Simulation summary

[DFT (r2SCAN)] Ta3Be2Si (space group Cmcm), (112) surface: surface energy = 3.23 J/m²